* ZrWN2 (space group P-6, #174), (0001) plane strained biaxially by -3%: DFT (PBEsol) electronic density of states near the Fermi level (within about 0.4 eV) 0.169 states/eV per atom, elastic strain energy 41.68 meV atom⁻¹, mean in-plane stress (negative in compression) -19.47 GPa